According to SevenNet-l3i5 (machine-learned potential), CdMnSSe (R3m) (remark: not the ground state; without LO-TO splitting) has a top zone-centre optical mode of 199 cm⁻¹. According to MACE-MPA-0 (machine-learned potential), CoNiGeSi (Pmc2$_1$) (remark: without LO-TO splitting) has a top zone-centre optical mode of 344 cm⁻¹. At the PET-MAD-S 1.6 (machine-learned potential) level, Na4SbVAs4 (I222) (remark: without LO-TO splitting) shows a top zone-centre optical mode of 340 cm⁻¹. According to SevenNet-0 (machine-learned potential), Ti$_2$HfCN$_2$ (Imm2) (remark: without LO-TO splitting) has a top zone-centre optical mode of 566 cm⁻¹. According to MACE-MPA-0 (machine-learned potential), AuCu$_3$Sn$_4$ (P$\bar{3}$m1) (remark: without LO-TO splitting) has a top zone-centre optical mode of 199 cm⁻¹. At the PET-OMat-S (machine-learned potential) level, NbMn (R$\bar{3}$m) (remark: without LO-TO splitting) shows a top zone-centre optical mode of 210 cm⁻¹. According to PBE+D3(BJ), ordered BiSbSe$_{0.5}$Te$_{2.5}$ (Cm) (remark: without LO-TO splitting) has a top zone-centre optical mode of 164 cm⁻¹. According to PET-OMat-S (machine-learned potential), ordered NiGe$_{0.5}$Si$_{0.5}$ (Pmc2$_1$) (remark: without LO-TO splitting) has a top zone-centre optical mode of 363 cm⁻¹. At the SevenNet-l3i5 (machine-learned potential) level, ScInGa$_2$O$_6$ (P$\bar{3}$m1) (remark: without LO-TO splitting) shows a top zone-centre optical mode of 630 cm⁻¹. According to PBE, ordered ZnS$_{0.8}$Se$_{0.2}$ (R3m) (remark: without LO-TO splitting) has a top zone-centre optical mode of 322 cm⁻¹. At the PBE+D3(BJ) level, HfSnS$_2$Se$_2$ (P2/m) (remark: without LO-TO splitting) shows a top zone-centre optical mode of 305 cm⁻¹. According to PET-OMat-S (machine-learned potential), ordered Hg$_{0.8}$Zn$_{0.2}$Se$_{0.2}$Te$_{0.8}$ (R3m) (remark: without LO-TO splitting) has a top zone-centre optical mode of 168 cm⁻¹.